Computed values

According to ωB97M-V//ωB97X-D3(BJ), the gas-phase ion-pair formation e⁻ + WBr → W⁺ + Br⁻ + e⁻ (remark: not checked against measurements; includes a large, rough spin-orbit shift) has a thermodynamic threshold (T = 0 K) of 7.93 eV. According to B2GP-PLYP-D3(BJ)//ωB97X-D3(BJ), the gas-phase dissociative electron attachment e⁻ + Zr(OMe)4(NH3) → Zr(OMe)3(NH3) + OCH3⁻ (remark: not checked against measurements) has a thermodynamic threshold (T = 0 K) of 3.42 eV. According to PBE0-D3(BJ)//ωB97X-D3(BJ), the reaction Pt(CO)$_{2}$(OH$_{2}$)(g) + e⁻ → Pt(CO)$_{2}$⁺(g) + H$_{2}$O(g) + 2e⁻ (remark: not checked against measurements) has a thermodynamic threshold (T = 0 K) of 9.14 eV. At the PBE0-D3(BJ)//ωB97X-D3(BJ) level, the gas-phase dissociative ionization e⁻ + Ta(OMe)3 → Ta(OMe)2 + OCH3⁺ (rearranged) + 2 e⁻ (remark: not checked against measurements; a ground state's spin is unsure) shows a thermodynamic threshold (T = 0 K) of 12.07 eV. According to ωB97M-V//ωB97X-D3(BJ), the gas-phase ion-pair formation e⁻ + AuMe(PMe3) → AuMe⁻ + PMe3⁺ + e⁻ (remark: not checked against measurements) has a thermodynamic threshold (T = 0 K) of 9.22 eV. According to PBE0-D3(BJ)//ωB97X-D3(BJ), the gas-phase dissociative electron attachment e⁻ + Si(O)H(OH) → Si(O)H + OH⁻ (remark: not checked against measurements) has a thermodynamic threshold (T = 0 K) of 3.65 eV. According to B2GP-PLYP-D3(BJ)//ωB97X-D3(BJ), dissociative electron capture by gaseous ClO$_{2}$ to give ClO⁻ and atomic oxygen (remark: not checked against measurements) has a thermodynamic threshold (T = 0 K) of 0.24 eV. According to r²SCAN-D4//ωB97X-D3(BJ), the gas-phase dissociative electron attachment e⁻ + In(O2CH) → In⁻ + O2CH (remark: not checked against measurements; an atom's spin-orbit lowering may be too small) has a thermodynamic threshold (T = 0 K) of 3.79 eV. At the B2GP-PLYP-D3(BJ)//ωB97X-D3(BJ) level, the gas-phase dissociative ionization e⁻ + Ge(OH)(dmamp) → Ge(OH) + dmamp⁺ (rearranged) + 2 e⁻ (dmamp: 1-dimethylamino-2-methyl-2-propoxo) (remark: not checked against measurements) shows a thermodynamic threshold (T = 0 K) of 9.23 eV. At the CCSD(T)//ωB97X-D3(BJ) level, the gas-phase dissociative ionization e⁻ + Ta(O)Me3 → TaMe3 + O⁺ + 2 e⁻ (remark: not checked against measurements; a ground state's spin is unsure) shows a thermodynamic threshold (T = 0 K) of 22.22 eV. According to ωB97M-V//ωB97X-D3(BJ), the gas-phase ion-pair formation e⁻ + MoCl4(NH2) → MoCl3(NH2)⁺ + Cl⁻ + e⁻ (remark: not checked against measurements) has a thermodynamic threshold (T = 0 K) of 6.89 eV. At the PBE0-D3(BJ)//ωB97X-D3(BJ) level, the gas-phase ion-pair formation e⁻ + Sb(SH) → Sb⁺ + SH⁻ + e⁻ (remark: not checked against measurements; an atom's spin-orbit lowering may be too small) shows a thermodynamic threshold (T = 0 K) of 8.99 eV. At the B2GP-PLYP-D3(BJ)//ωB97X-D3(BJ) level, the gas-phase dissociative ionization e⁻ + InMe(OH)2 → In(OH)2⁺ + CH3 + 2 e⁻ (remark: not checked against measurements) shows a thermodynamic threshold (T = 0 K) of 10.31 eV. According to r²SCAN-D4//ωB97X-D3(BJ), the gas-phase dissociative ionization e⁻ + Mn(iPr-amd) → Mn + iPr-amd⁺ (rearranged) + 2 e⁻ (iPr-amd: N,N'-diisopropylacetamidinato) (remark: not checked against measurements) has a thermodynamic threshold (T = 0 K) of 8.84 eV. According to ωB97M-V//ωB97X-D3(BJ), the gas-phase dissociative ionization e⁻ + Si(OMe)4 → Si(OMe)3 + OCH3⁺ (rearranged) + 2 e⁻ (remark: not checked against measurements) has a thermodynamic threshold (T = 0 K) of 12.53 eV. At the ωB97M-V//ωB97X-D3(BJ) level, the gas-phase ion-pair formation e⁻ + Zn(iPr)2 → Zn(iPr)⁻ + iPr⁺ + e⁻ (remark: not checked against measurements) shows a thermodynamic threshold (T = 0 K) of 8.96 eV.